With ωB97M-V//ωB97X-D3(BJ), we obtain for the gas-phase DEA reaction ZrOBr₂ + e⁻ → ZrBr₂⁻ + O (remark: not checked against measurements; a ground state's spin is unsure) a thermochemical threshold at 0 K of 5.92 eV.
Calculations on the gas-phase reaction In(dmap)3 → In(dmap)2 + dmap (dmap: 1-dimethylamino-2-propoxo) with a collision-limit estimate on r2SCAN-D4//PBE0-D3(BJ) (remark: not checked against measurements) yield a log10 of the upper-bound first-order rate constant (s⁻¹) in the high-pressure limit at 200 °C of -11.6, a log10 of the upper-bound first-order rate constant (s⁻¹) in the high-pressure limit at 300 °C of -5.7 and a log10 of the upper-bound first-order rate constant (s⁻¹) in the high-pressure limit at 400 °C of -1.6.
With scalar-relativistic MP2, we obtain for an isolated Cl⁰–Ti⁰ atom pair (lowest-energy state found, with respect to the isolated atoms) (remark: not checked against measurements) an interaction energy ΔE_int at 1.1 Å of 48.44 eV, an interaction energy ΔE_int at 1.2 Å of 31.32 eV, an interaction energy ΔE_int at 1.3 Å of 19.35 eV, an interaction energy ΔE_int at 1.4 Å of 11.21 eV, an interaction energy ΔE_int at 1.5 Å of 5.809 eV and an interaction energy ΔE_int at 1.8 Å of -1.910 eV.
With HSE06, we obtain for the Rh interstitial (Rhᵢ) in 4H-silicon carbide (overall spin moment 1 μB when the defect charge is 0, 0 μB when it is -1) (remark: other motions may carry the capture; the carrier changes its orbital on the way; such barriers missed their lab check, and real ones can be far lower) an electron capture barrier from Marcus theory (initial charge state 0) of 0.25 eV.
With B2GP-PLYP-D3(BJ)//ωB97X-D3(BJ), we obtain for the gas-phase dissociative electron attachment e⁻ + CuCp(NMe3) → Cu(NMe3)⁻ (as loosely held pieces) + Cp (remark: not checked against measurements) a thermochemical threshold at 0 K of 2.82 eV.
With PBEsol ΔSCF on r2SCAN+rVV10 geometries, we obtain for a Cl atom (bonded to 3 W of the surface; one of 3 alike) of reacted Si(nPr)Cl3 (split into C3H7Si (on W) and 3 × Cl (on W)) on clean (110) surface of tungsten (θ = 0.88 nm⁻²) (remark: not checked against measurements; other products may be lower) a core-level Cl 2p3/2 binding-energy shift (relative to Cl bonded to Si in gaseous Si(nPr)Cl3, after adding the adsorbate-free surface's work function) of -1.51 eV.
Calculations on the etch step (*Si)(*SiH)SiF2 + HF(g) + NH3(g) → (*Si)SiF3 + *SiH2 + NH3(g) (HF breaking the Si-Si chain bond, with NH3 as the proton's relay; once the site has reacted with 1 HF) on hydrogen-terminated silicon (110) with one Si-H bond per top-layer atom (1.25 nm² slab model) with HSE06-D3(BJ)//r2SCAN+rVV10 with a CCSD(T) cluster correction (remark: not checked against measurements) yield an E_coads (both molecules before reaction, negative when bound) of -0.81 eV, a reaction energy from separated reactants to separated products of -0.95 eV, a reaction energy before product desorption (relative to isolated reactants) of -1.13 eV and an E_des of the gaseous product of 0.18 eV.
Calculations on the oxidative addition RhCl(CO)(g) + SiH₂Cl₂(g) → Rh(SiH₂Cl)Cl₂(CO)(g) with CCSD(T)//ωB97X-D3(BJ) (remark: the same calculation in ωB97M-V missed its lab check on activation energies; a large T1 diagnostic; its basis overbinds saddles with such heavy atoms, so the barrier is probably too low) yield a ΔH‡(298 K) relative to separated reactants on the triplet surface of 37.3 kJ mol⁻¹.
With r2SCAN+rVV10, we obtain for the reaction O-MoCl4* + BH3 → O-MoHCl3* + BH2Cl (ligand swap with a co-reactant; following O-H* + MoCl5 → O-MoCl4* + HCl; the grafted Mo is bonded to one O of the surface) on α-cristobalite SiO2(101) with 4.9 single silanols per nm² (1.63 nm² cell) a TS distance between the Mo and H atoms that become bonded of 1.69 Å, a TS distance between the B and Cl atoms that become bonded of 1.78 Å, a R(H-B) in the transition-state geometry, bond broken of 2.19 Å, a R(Mo-Cl) in the transition-state geometry, bond broken of 2.92 Å and a νi(TS), lower bound of 170 cm-1.
With CCSD(T)//PBE0-D3(BJ), we obtain for the gas-phase reaction CH2CHOH → C2H2 + H2O (remark: the same calculation in ωB97M-V missed its lab check on main-group barriers) a single-step activation enthalpy at 298 K of 328.9 kJ mol⁻¹.
Calculations on HfCl₄ adsorbed at the a-HfO₂ surface with an F density of 6.7 per nm² (molecularly adsorbed at 0.84 per nm²) with RPBE-D3//r2SCAN+rVV10 (remark: not checked against measurements; one small patch, and a learned potential made the glass; the surface is metastable, as it has a lower form; a bond of the surface opens) yield an electronic adsorption energy ΔE_ads, exothermic negative of -1.09 eV.
With LAK on r2SCAN geometries, we obtain for an O vacancy holding two H (charge +1; as two H on metals; the missing O was bonded to 2 Ga and 2 Zn; nearest metals Ga at 1.8 Å, Zn at 2.1 Å, Ga at 2.7 Å, Zn at 3.0 Å and Zn at 3.6 Å) in low-density amorphous InGaZnO₄ (5.24 g/cm³) (remark: not checked against measurements; a learned potential made the glass; the structure isn't a minimum in HSE06; this form is never the stable one in HSE06) a standard deviation of the full EPR spectrum due to In, Ga and H hyperfine splittings of 16.1 mT, a second-moment width √M2 of the full In, Ga and H ESR hyperfine envelope omitting the nucleus with the largest share of M2 of 7.8 mT and an effective fraction of the ~170-atom cell over which the spin is delocalised (participation ratio) of 0.037.